DFT results

formula, space group, system, functional, remark, surface energy [J/m²], experiment
BaMg5Au3, Cmcm, (041) surface, r2SCAN meta-GGA, -, 0.76, -
AlP3Si(100) slab, Pnma, -, r2SCAN meta-GGA, -, 0.92, -
HfO6SbSc(10-12) slab, P312, -, r2SCAN meta-GGA, -, 1.13, -
BiCaLaO6Sr(11-2) slab, Pc, -, r2SCAN meta-GGA, may be polar, 1.16, -
O3Sn2Sr(010) slab, Pnma, -, r2SCAN+rVV10, -, 0.18, -
Sb5Sm3Ti(21-30) slab, P63/mcm, -, DFT (PBEsol), -, 0.76, -
inverse perovskite InNTm3(111) slab, -, -, r2SCAN meta-GGA, -, 1.56, -
Ba3BiO, Pm-3m, (110) surface, r2SCAN meta-GGA, -, 0.38, -
Sr5Si2N6, C2/c, (112) surface, r2SCAN meta-GGA, -, 1.02, -
In2S9Sb4(01-12) slab, P-3c1, -, r2SCAN+rVV10, -, 0.33, -
Hf2Zn(110) slab, I4/mmm, -, r2SCAN+rVV10, -, 2.24, -
SbTi2Zr(212) slab, P42/mmc, -, r2SCAN meta-GGA, -, 1.44, -
Bi2In3S7, Cmc21, (100) surface, r2SCAN+rVV10, -, 0.25, -
strontium hexaluminate (SrAl12O19), P63/mmc, (10-10) face, r2SCAN+rVV10, -, 2.25, -
calcium metal (Ca), Im-3m, (310) face, r2SCAN meta-GGA, perhaps lowered by a distortion, 0.52, -
Hf3Co8Ga, R3m, (0001) surface, r2SCAN meta-GGA, -, 2.06, -
c-boron monophosphide(311) slab, -, -, r2SCAN meta-GGA, may be polar, 2.20, -
BaNd2O5Zn(213) slab, I4/mcm, -, r2SCAN meta-GGA, -, 1.17, -
GaNdO4Sr(110) slab, I4mm, -, r2SCAN meta-GGA, may be polar, 2.42, -
RbIn3O5, Pnma, (100) surface, r2SCAN meta-GGA, -, 0.87, -
NbSi(211) slab, Pnma, -, r2SCAN meta-GGA, -, 1.59, -
ordered AgTe0.5S1.5(001) slab, Cc, -, r2SCAN+rVV10, may be polar, 0.46, -
PdSe2Sn(100) slab, Imma, -, r2SCAN+rVV10, -, 0.30, -
HgNa2O2(001) slab, I4/mmm, -, r2SCAN+rVV10, -, 0.50, -
AlCu4La(110) slab, Cmmm, -, r2SCAN meta-GGA, -, 1.27, -
NSc3Si(131) slab, Cmcm, -, r2SCAN meta-GGA, -, 1.51, -
tin hexaselenohypodiphosphate (Sn2P2Se6), P21/c, (012) face, r2SCAN+rVV10, -, 0.28, -
AgAlHg2Te4(105) slab, I-4, -, r2SCAN+rVV10, perhaps lowered by a distortion, 0.38, -
Ge4Mo3Y2(100) slab, P21/c, -, r2SCAN meta-GGA, -, 1.43, -
triclinic Al11Mn4(01-1) slab, -, -, r2SCAN meta-GGA, -, 1.51, -
orthorhombic-I zirconium oxide(211) slab, Pbca, -, r2SCAN+rVV10, -, 1.49, "ZrO2 (monoclinic, P21/c): mean surface energy = 2.9 J/m² (surface enthalpy, hydrated surface, averaged over facets, calorimetry on nanoparticles)"
Cu2Se2SnTe2Zn(-111) slab, P1, -, r2SCAN meta-GGA, may be polar, 0.39, -